Calculated properties

(010) CdPbAsP surface (Cc, No. 9), 8.6 Å thin film; PET-OMat-S (machine-learned potential); E_surf: 0.41 J m-2
(001) MoPd12 surface (Im-3, No. 204), 3.7 Å thin film; MEAM (force field); E_surf: 1.46 J m-2
(11-20) Ca2NiCu surface (R3m, No. 160), 4.0 Å thin film; mBEEF (remark: doubtful: it includes the strain energy of another functional's geometry); E_surf: 0.81 J m-2
(110) ordered MgS0.5Se0.5 surface (I-42d, No. 122), 10.2 Å thin film; r2SCAN meta-GGA; E_surf: 0.60 J m-2
YNbSi (P4/nmm), (100) surface, 13.9 Å film; r2SCAN meta-GGA; E_surf: 1.87 J m-2
(110) VRhSb surface (F-43m, No. 216), 8.5 Å thin film; SevenNet-0 (machine-learned potential); E_surf: 1.10 J m-2
(010) CrNiP surface (Pnma, No. 62), 3.5 Å thin film; PET-OMat-S (machine-learned potential) (remark: not the ground state); E_surf: 1.92 J m-2
(010) BaSr2Ga2Si2 surface (Immm, No. 71), 12.1 Å thin film; PET-OMat-S (machine-learned potential); E_surf: 0.65 J m-2
(001) Y5InTe4 surface (I4/m, No. 87), 9.1 Å thin film; r²SCAN+SOC (remark: doubtful: it includes the strain energy of another functional's geometry); E_surf: 0.53 J m-2
(010) Ca6AgGa5 surface (Cmmm, No. 65), 7.7 Å thin film; HSE06 hybrid DFT (remark: doubtful: it includes the strain energy of another functional's geometry); E_surf: 0.80 J m-2
SrCaPtAu (F-43m), (110) surface, 10.2 Å film; r²SCAN+rVV10 (remark: doubtful: it includes the strain energy of another functional's geometry); E_surf: 0.79 J m-2
(100) VTe4 surface (P4/mcc, No. 124), 19.1 Å thin film; PET-MAD-S 1.6 (machine-learned potential) (remark: doubtful: the cells may differ in a second way, such as a distortion that only some of them made, so their differences needn't come from the stated change); E_surf: -0.03 J m-2
(110) Mn2Fe3Co2 surface (C2/m, No. 12), 11.4 Å thin film; DFT (PBEsol); E_surf: 3.08 J m-2
(110) ZrTa2Fe3 surface (P4/mmm, No. 123), 8.6 Å thin film; EAM (force field); E_surf: 2.41 J m-2
(100) UAsTe surface (P4/nmm, No. 129), 10.2 Å thin film; DFT (PBEsol); E_surf: 1.10 J m-2
(101) U2O2Te surface (I4/mmm, No. 139), 7.4 Å thin film; PBEsol+SOC; E_surf: 1.11 J m-2
(110) RhAu2Zn3 surface (P4/mmm, No. 123), 6.4 Å thin film; r2SCAN meta-GGA; E_surf: 1.21 J m-2
Mn3Pt2Ni5 (Pmmm), (110) surface, 8.4 Å film; HSE03 (remark: doubtful: it includes the strain energy of another functional's geometry); E_surf: 1.57 J m-2
(11-20) ordered Cd0.5Zn0.5S0.75Te0.25 surface (R3m, No. 160), 8.1 Å thin film; r2SCAN meta-GGA; E_surf: 0.21 J m-2
Ba2SrCa (P4mm), (110) surface, 10.1 Å film; PET-OMat-S (machine-learned potential); E_surf: 0.24 J m-2
(100) Rh3Ni7 surface (C2/m, No. 12), 12.7 Å thin film; MACE-MPA-0 (machine-learned potential); E_surf: 2.40 J m-2
(110) Sr3YZn4 surface (P4/mmm, No. 123), 7.9 Å thin film; HISS (remark: doubtful: it includes the strain energy of another functional's geometry); E_surf: 0.68 J m-2
(101) Mg4Au5Al surface (P4/mmm, No. 123), 12.7 Å thin film; DFT-LDA (remark: doubtful: it includes the strain energy of another functional's geometry); E_surf: 1.63 J m-2
(001) KZrF5 surface (Immm, No. 71), 9.1 Å thin film; vdW-DF2 (remark: doubtful: it includes the strain energy of another functional's geometry); E_surf: 0.21 J m-2
(001) HgP2 surface (P4_32_12, No. 96), 14.7 Å thin film; r2SCAN meta-GGA; E_surf: 0.39 J m-2
(110) LiAlO2 surface (I4_1/amd, No. 141), 5.5 Å thin film; HSE06 hybrid DFT; E_surf: 1.95 J m-2
TiV5 (C2/m), (110) surface, 14.5 Å film; HSEsol (remark: doubtful: it includes the strain energy of another functional's geometry); E_surf: 2.55 J m-2
(101) CaSc4Zn5 surface (P4/mmm, No. 123), 6.6 Å thin film; HSE06 hybrid DFT (remark: doubtful: it includes the strain energy of another functional's geometry); E_surf: 1.41 J m-2
baryte (BaSO4), (001) surface plane, 3.6 Å thin film; HSE06 hybrid DFT; E_surf: 0.36 J m-2
(100) MgLaY surface (I4mm, No. 107), 9.4 Å thin film; HSE06 hybrid DFT (remark: doubtful: it includes the strain energy of another functional's geometry); E_surf: 0.85 J m-2
(11-20) ordered Ca2NBr0.5I0.5 surface (R-3m, No. 166), 5.6 Å thin film; r²SCAN+rVV10+SOC (remark: doubtful: it includes the strain energy of another functional's geometry); E_surf: 0.97 J m-2
(110) TaSi2C3 surface (Cmc2_1, No. 36), 14.7 Å thin film; HSE06 hybrid DFT (remark: doubtful: it includes the strain energy of another functional's geometry); E_surf: 2.52 J m-2